Au2Al in Cmc21, (010) surface, 8.9 Å film by r²SCAN => density of states N(E) averaged over approximately EF ± 0.2 eV 0.377 states/eV per atom
CoIr2Zn, film, in (110) orientation,, ≈8-Å-thick layer by mBEEF => density of states N(E) averaged over approximately EF ± 0.2 eV 0.791 states/eV per atom, spin polarization around the Fermi energy -21.89 %, largest local spin magnetic moment μ_spin 1.885 μB
Cr2RuV3 in P4/mmm, (110) face, 8.2 Å thick layer by PBEsol => density of states N(E) averaged over approximately EF ± 0.2 eV 1.044 states/eV per atom
Li2N2U in P-3m1, (11-20) face, 6.9 Å thick layer by mBEEF => density of states N(E) averaged over approximately EF ± 0.2 eV 0.429 states/eV per atom, spin polarization around the Fermi energy 98.58 %, largest local spin magnetic moment μ_spin 1.929 μB
CeTiGe in I4/mmm by PBEsol+SOC => density of states N(E) averaged over approximately EF ± 0.2 eV 2.872 states/eV per atom, largest local spin magnetic moment μ_spin 0.557 μB, max. abs. orbital moment on a single atom 0.318 μB
V2O3 in C2/m, (100) surface, 19.9 Å film by PBEsol => density of states N(E) averaged over approximately EF ± 0.2 eV 0.528 states/eV per atom
MgIrP in Pnma, (100) surface, 12.7 Å film by r²SCAN+SOC (remark: doubtful) => density of states N(E) averaged over approximately EF ± 0.2 eV 0.336 states/eV per atom
AsMn2 in F-43m, (110) face, 3.9 Å thick layer by HISS => density of states N(E) averaged over approximately EF ± 0.2 eV 0.209 states/eV per atom, spin polarization around the Fermi energy -38.20 %, largest local spin magnetic moment μ_spin 4.171 μB
Ni4Sb2Y in P42/mnm, (100) face, 3.7 Å thick layer by PBEsol => density of states N(E) averaged over approximately EF ± 0.2 eV 1.377 states/eV per atom
Ca3Ge2In3Ni in P-62m, (10-10) face, 18.9 Å thick layer by SG4 => density of states N(E) averaged over approximately EF ± 0.2 eV 0.478 states/eV per atom
N4NbZr3 in R-3m, (11-20) face, 4.8 Å thick layer by HSE06 => density of states N(E) averaged over approximately EF ± 0.2 eV 0.538 states/eV per atom
BaLi2Mg2Si2 in R-3m, (10-10) face, 6.5 Å thick layer by PBEsol => density of states N(E) averaged over approximately EF ± 0.2 eV 0.390 states/eV per atom
B2MoNi, film, in (001) orientation,, around 13 Å in thickness, indices relative to the ordered structure's axes, outermost Ni exchanged for Co by r²SCAN => density of states N(E) averaged over approximately EF ± 0.2 eV 0.371 states/eV per atom, spin polarization around the Fermi energy -14.87 %, largest local spin magnetic moment μ_spin 1.260 μB
Cu2Mg4Y3 in C2/m, (100) face, 7.7 Å thick layer by HSE06 (remark: doubtful) => density of states N(E) averaged over approximately EF ± 0.2 eV 0.544 states/eV per atom
CuLa2Si2Zn in P-6m2, (11-20) face, 4.2 Å thick layer by HSE06 => density of states N(E) averaged over approximately EF ± 0.2 eV 0.744 states/eV per atom
FeO2Pt, film, in (11-20) orientation,, ca. 8 Å thick, in the ordered crystal's own setting by r²SCAN => density of states N(E) averaged over approximately EF ± 0.2 eV 0.537 states/eV per atom, spin polarization around the Fermi energy 11.26 %, largest local spin magnetic moment μ_spin 3.805 μB
PdAgF4 in C2/m by r²SCAN => density of states N(E) averaged over approximately EF ± 0.2 eV 0.393 states/eV per atom
Fe3Ir8, (100) film, about 8 Å thick ({510} on the underlying cubic axes), with Pt for the outermost Ir by r²SCAN => density of states N(E) averaged over approximately EF ± 0.2 eV 0.912 states/eV per atom, spin polarization around the Fermi energy -2.92 %, largest local spin magnetic moment μ_spin 3.346 μB
Au3Rh2Zn4 in P-3m1, (10-10) face, 7.4 Å thick layer by vdW-DF3-opt1 (remark: doubtful) => density of states N(E) averaged over approximately EF ± 0.2 eV 0.421 states/eV per atom
InSe3Sn in P-1, (001) face, 21.6 Å thick layer by HSE06 => density of states N(E) averaged over approximately EF ± 0.2 eV 0.185 states/eV per atom
face-centered cubic Pt, (311) face, 3.5 Å thick layer by HSE06 => density of states N(E) averaged over approximately EF ± 0.2 eV 1.178 states/eV per atom
Cu2Nb in P6/mmm, (11-20) face, 8.5 Å thick layer by optB86b-vdW => density of states N(E) averaged over approximately EF ± 0.2 eV 0.906 states/eV per atom
P3Tc2 in C2/m, (100) face, 20.4 Å thick layer by rVV10 => density of states N(E) averaged over approximately EF ± 0.2 eV 0.393 states/eV per atom
NbPd in P4/mmm, (101) face, 9.2 Å thick layer by SCAN+rVV10 (remark: doubtful) => density of states N(E) averaged over approximately EF ± 0.2 eV 0.915 states/eV per atom
HfZr2C3 in I4/mmm, (110) surface, 9.3 Å film by MS-PBEl => density of states N(E) averaged over approximately EF ± 0.2 eV 0.155 states/eV per atom
GaNSr in P4/nmm, (100) face, 9.4 Å thick layer by PBEsol => density of states N(E) averaged over approximately EF ± 0.2 eV 0.240 states/eV per atom
RhNi in I41/amd, (100) surface, 3.6 Å film by PBEsol => density of states N(E) averaged over approximately EF ± 0.2 eV 2.045 states/eV per atom, spin polarization around the Fermi energy -27.27 %, largest local spin magnetic moment μ_spin 0.687 μB
CoMnNi2 in I4/mmm by LDA => density of states N(E) averaged over approximately EF ± 0.2 eV 1.560 states/eV per atom, average electron speed at the Fermi level 1.834 10⁵ m/s, spin polarization around the Fermi energy 24.17 %, largest local spin magnetic moment μ_spin 2.308 μB
GaGe2Sb in I-42d, (110) face, 8.4 Å thick layer by r²SCAN => density of states N(E) averaged over approximately EF ± 0.2 eV 0.119 states/eV per atom
Au2IrZn5 in I4/mmm, (100) face, 6.0 Å thick layer by LDA => density of states N(E) averaged over approximately EF ± 0.2 eV 0.277 states/eV per atom
As4CuPdSr2, film, in (110) orientation,, ca. 8 Å thick, in the ordered crystal's own setting by HSE06 => density of states N(E) averaged over approximately EF ± 0.2 eV 0.335 states/eV per atom
CrNNb in P4/nmm by r²SCAN+rVV10 => density of states N(E) averaged over approximately EF ± 0.2 eV 0.370 states/eV per atom